Q: What does HSE06//r2SCAN+rVV10 give for the 4H-SiC(000-1) surface terminated by one H on every topmost C atom (0.98 nm² supercell) (remark: on the hexagonally stacked one of this polytype's two terraces)?
A: The vacuum-referenced VBM of the slab's upper half is -4.46 eV and the lowest unoccupied eigenvalue of the upper half of the slab, aligned to the vacuum level is -0.96 eV.

Task: estimate the r2SCAN+rVV10 result for Ge(111), with one H on each top Ge atom, after replacing 4.8 H per nm² by Cl (1.25 nm² cell) (remark: this method missed its lab check on level shifts).
Answer: vacuum-referenced VBM of the slab's upper half -5.87 eV and lowest unoccupied eigenvalue of the upper half of the slab, aligned to the vacuum level -5.11 eV